DFT results

Within LDA, HgZnGaBi2 (space group P2/m) is found to have a volume of 26 Å³/atom.
MgO2Zn (space group P4/mmm, No. 123) was studied in rigid-ion Morse (force field), where its volume equals 11 Å³/atom.
Within PET-MAD-S 1.6 (machine-learned potential), Br2CsISn (space group Amm2, No. 38) (-2% uniaxial strain parallel to [001]) is found to have a volume of 42 Å³/atom.
Within r²SCAN, S5Ta2 (space group Pbam, No. 55) is found to have a volume of 26 Å³/atom.